{"formula": "low-density a-InGaZnO4 model with ρ = 4.75 g·cm⁻³", "case": "O atom (bonded to 1 Ga and 2 Zn; 3.61 Å from the defect) at an O vacancy holding one H (charge +1; as H on metal; the missing O was bonded to 1 In and 2 Ga; nearest metals In at 2.0 Å, Ga at 2.7 Å, Ga at 2.9 Å, Zn at 3.2 Å and Zn at 3.3 Å)", "xc": "LAK on r2SCAN geometries", "remark": "such values missed their lab check; a learned potential made the glass; includes a lasting rearrangement of the glass", "quadrupole coupling C_Q of ¹⁷O [MHz]": 5.06}
{"formula": "cubic Dy2O3", "case": "Cl interstitial defect (Cl_i)", "xc": "DD-RSH-CAM", "remark": "the guest may have taken a host atom's site", "distance from the Cl atom to its nearest neighbour, Dy (charge 0) [Å]": 2.45, "distance from the Cl atom to its nearest neighbour, Dy (charge -1) [Å]": 2.44}
{"formula": "Al(N(CH3)2)(Cp)* → Al(Cp)* + N(CH3)2* on Al/Rh-terminated RhAl(110)", "xc": "harmonic transition-state theory on r2SCAN+rVV10//rev-vdW-DF2", "remark": "the same calculation in rev-vdW-DF2 missed its lab check on barriers", "log10 of the forward rate constant in s⁻¹ (200 °C)": 7.0, "log10 of the forward rate constant in s⁻¹ (300 °C)": 8.0, "log10 of the forward rate constant in s⁻¹ (400 °C)": 8.7, "log10 of the backward rate constant in s⁻¹ (300 °C, per site at unit coverages)": 6.5}
{"formula": "C", "sg": "Fd-3m", "case": "As_C at the (111) CTB, charge state +1", "xc": "HSE06 on r2SCAN geometries", "remark": "not checked against measurements", "segregation energy (on the site nearest the fault plane, negative if bound) [eV]": -0.271}
{"formula": "Cl occupying Al sites at a symmetric tilt boundary in CsCl-type NiAl (Σ = 5, boundary plane (210), tilt axis [001])", "case": "2.73 solute atoms/nm²", "xc": "PBEsol + Landauer transport", "remark": "the same calculation in r2SCAN missed its lab check on pure metals' clean boundaries; may not be converged", "specific resistance added to the clean boundary's [fΩ m²]": 0.134, "specific resistance [fΩ m²]": 0.917, "mean electron reflection probability [%]": 48.4, "Landauer conductance per area [×10¹⁵ S/m²]": 0.5277}
{"formula": "6-layer stack of BN in Ab Bc Ca Ab Bc Ca stacking", "case": "sites labeled bottom to top, uppercase for anions and lowercase for cations", "xc": "r2SCAN+rVV10", "lattice constant (fixed at the lone layer's) [Å]": 2.498, "electrostatic potential step (vacuum above minus below) [mV]": 613.4, "out-of-plane 2D polarization (positive upward) [pC/m]": 5.431}
{"formula": "CH2C(C)O* dissociation into CH2* and CCO* on Ru(10-11)", "xc": "rev-vdW-DF2", "C-C distance in the transition state (breaking bond) [Å]": 1.96, "magnitude of the transition state's imaginary frequency (rigid slab) [cm-1]": 447, "net Bader charge on the adsorbate in the transition state [e]": -0.98, "zero-point correction to the forward barrier [eV]": -0.13}
{"formula": "a-Hf2Si2O5N2", "case": "reaction Hf-N + H2O → Hf-OH + H-N of one molecule with one Hf-N bond, a 2.12 Å bond chosen as representative, with 3 O and 2 N on the attacked Hf and 1 Si and 2 Hf on the leaving N, whose other bonds make 99° and 135° with it", "xc": "r2SCAN+rVV10", "remark": "this method missed its lab check on reaction energies; a learned potential made the glass; other bonds change too; the search is unsure in glasses with a metal; the attacked bond doesn't fully break", "reaction energy (from the free gas and the empty glass, negative if favourable) [eV]": 0.17}
{"formula": "dehydrogenation of Hacac* to acac* and H* over Mo(321)", "case": "Hacac: acetylacetone (enol), acac: acetylacetonate", "xc": "rev-vdW-DF2", "O-H distance in the transition state (breaking bond) [Å]": 1.32, "magnitude of the transition state's imaginary frequency (rigid slab) [cm-1]": 1391, "net Bader charge on the adsorbate in the transition state [e]": -1.19, "zero-point correction to the forward barrier [eV]": -0.19}
{"formula": "asymmetric 27.8° grain boundary (2 -8 7)/(-10 4 1) (Σ13) in fluorite PtAl2", "xc": "r²SCAN", "remark": "not checked against measurements; may depend on the cell's size", "grain boundary energy [J/m²]": 0.93}
{"formula": "c-C5H5(a) + O(a) → c-[CCHCHCHCH](a) + OH(a) on W(110)", "xc": "harmonic transition-state theory on r2SCAN+rVV10//rev-vdW-DF2", "remark": "the same calculation in rev-vdW-DF2 missed its lab check on barriers", "log10 of the forward rate constant in s⁻¹ (200 °C, per site at unit coverages)": -2.0, "log10 of the forward rate constant in s⁻¹ (300 °C, per site at unit coverages)": 0.6, "log10 of the forward rate constant in s⁻¹ (400 °C, per site at unit coverages)": 2.5, "log10 of the backward rate constant in s⁻¹ (300 °C, per site at unit coverages)": 9.0}
{"formula": "amorphous Ga2O3", "case": "Ga atom (bonded to 5 O; 3.56 Å from the defect) at interstitial H (charge -1; as a hydroxyl; nearest metals Ga at 2.4 Å, Ga at 2.7 Å, Ga at 3.6 Å, Ga at 3.7 Å and Ga at 3.7 Å)", "xc": "HSE06 on r2SCAN geometries", "remark": "such values missed their lab check; a learned potential made the glass; metals trap two of the electrons, and in HSE06 such forms are almost never as stable as charge +1", "quadrupole coupling C_Q of ⁷¹Ga [MHz]": -9.9}
{"formula": "an interstitial O2 molecule in amorphous In-Zn oxide (In:Zn = 1:5)", "case": "Fermi level at the conduction band minimum, against O2 gas", "xc": "HISS", "remark": "a learned potential made the glass; not checked against measurements, and a related check on crystals missed; without dispersion", "standard deviation over sites beside voids of the formation energy (charge -1) [eV]": 0.73, "standard deviation over sites beside voids of the formation energy (charge -2) [eV]": 0.75}
{"formula": "amorphous mixed oxide of indium, gallium and zinc in the atomic proportions 2:2:1", "case": "O atom (bonded to 2 In and 1 Ga at 1.84 to 2.14 Å), non-defective cell, melt-quench realization 8", "xc": "LAK on r2SCAN geometries", "remark": "such values missed their lab check; a learned potential made the glass", "quadrupole coupling C_Q of ¹⁷O [MHz]": 4.83}
{"formula": "SiMeCl3 adsorbed on bare Si(100), with buckled dimers (p(2×2))", "case": "coverage 0.85 per nm², reacted: split into SiCH3Cl2 (on Si) and Cl (on Si), 1 Si-Cl bond opened", "xc": "rev-vdW-DF2//r2SCAN+rVV10", "remark": "the same calculation in r2SCAN+rVV10 missed its lab check; other products may be lower", "reactive adsorption energy from the gas (negative if exothermic) [eV]": -2.34}
{"formula": "α-cristobalite SiO2(101) with 4.9 F per nm²", "case": "ligand transfer F* + Hacac → acac* + HF, which hands acac to a top Si atom (originally bonded to 3 O and 1 F), 1.63 nm² cell", "xc": "RPBE//r2SCAN+rVV10", "remark": "r2SCAN+rVV10 missed its lab check on barriers; the product has a lower form", "overall barrier (largest rise from any state to a later one, desorption included) [eV]": 1.58}
{"formula": "SiC", "sg": "P63mc", "case": "interstitial hydrogen at an a-type threading edge dislocation (TED), 4H polytype, b = 1/3⟨11-20⟩, line direction [0001], slip plane (1-100), lowest-energy core found, defect spacing 10.1 Å along the line", "xc": "r²SCAN", "remark": "this method missed its lab check in Si; may not be converged with the cell's size; a better reconstructed core would probably bind less", "binding energy to the dislocation (positive if they attract, Fermi level at mid-gap, charge -1 at the core and +1 in the bulk) [eV]": 3.92, "binding energy to the dislocation (positive if they attract, charge +1) [eV]": 3.29, "binding energy to the dislocation (positive if they attract, charge 0) [eV]": 4.40, "binding energy to the dislocation (positive if they attract, charge -1) [eV]": 4.02}
{"formula": "gas-phase conversion of TiI4 to Ti(HCOO)I3 via protonolysis by HCOOH with release of HI", "xc": "ωB97X-D3(BJ)", "Ti-I distance (reacting bond in the first reactant) [Å]": 2.49, "Ti-I Mayer bond order (reacting bond in the first reactant)": 1.33, "Hirshfeld charge on the Ti in the first reactant [e]": 0.17, "H-O distance (reacting bond in the second reactant) [Å]": 0.97, "H-O Mayer bond order (reacting bond in the second reactant)": 0.95}
{"formula": "the gas-phase abstraction NbF5 + CH3 → NbF4 + CH3F", "xc": "ωB97M-V//ωB97X-D3(BJ)", "Eckart tunneling factor at the highest transition state (100 °C)": 2.3, "Eckart tunneling factor at the highest transition state (200 °C)": 1.6, "Eckart tunneling factor at the highest transition state (300 °C)": 1.4, "Eckart tunneling factor at the highest transition state (400 °C)": 1.3}
{"formula": "the gas-phase reaction CH3CH(CH3)CH3 → CH3C(CH3)CH3 + H", "xc": "ωB97M(2)//PBE0-D3(BJ)", "remark": "not checked against measurements", "reaction enthalpy at 298 K [kJ/mol]": 406.5}
{"formula": "aqueous oxidation of the Si-C bond of Si(OH)3-CH2SiH3 (a cluster model of SiC or SiCO) by HO2⁻", "case": "1 M etchant, +3 explicit H2O, multi-step oxidation", "xc": "ωB97M-V/C-PCM//B3LYP-D4", "remark": "this method missed its lab check", "Gibbs energy of the reactant complex relative to the separated reactants (25 °C) [kJ/mol]": -15.8, "Gibbs energy of the first transition state relative to the separated reactants (Si-O forms, 25 °C) [kJ/mol]": 23.2, "Gibbs energy of the intermediate relative to the separated reactants (adduct, 25 °C) [kJ/mol]": 14.4, "Gibbs energy of the product complex relative to the separated reactants (25 °C) [kJ/mol]": -316.9}
{"formula": "perovskite (SrTiO3)_8 containing 1 Ti-site Ta and 1 O-site N", "case": "minimum-energy configuration among those sampled, fully optimized, P1 symmetry, a ≤ b ≤ c in pseudocubic notation", "xc": "GGA-PBEsol", "remark": "not checked against measurements; omits the quantum motion that keeps real SrTiO3 non-polar; includes local shifts around the defects", "mean polar displacement of Ti along a [Å]": 0.037, "mean polar displacement of Ti along b [Å]": 0.046, "mean polar displacement of Ti along c [Å]": 0.070}
{"formula": "Si:Al (Fd-3m, 3.12 at.% substitutional, N_Al = 1.5×10²¹ cm⁻³)", "case": "periodic neutral impurities, r2SCAN lattice of the undoped host, spin-orbit coupling neglected", "xc": "TASK on r2SCAN geometries", "remark": "not checked against measurements", "band velocity relative to the undoped band's (corrected for the array's band folding, at the Fermi surface)": 0.98, "spectral weight kept by the unfolded band (at the Fermi surface) [%]": 79, "share of the band on Al (at the Fermi surface) [%]": 6.3, "share of the band on the replaced atom before doping (at the Fermi surface) [%]": 3.1}
{"formula": "ScAl", "sg": "Pm-3m", "case": "H interstitial defect (H_i), P_H2 = 1 bar, solid solution only, compounds not considered", "xc": "r²SCAN", "remark": "not checked against measurements", "log10 of the solubility in H atoms per host atom (100 °C)": -5.8, "log10 of the solubility in H atoms per host atom (400 °C)": -4.6, "log10 of the solubility in H atoms per host atom (800 °C)": -4.0}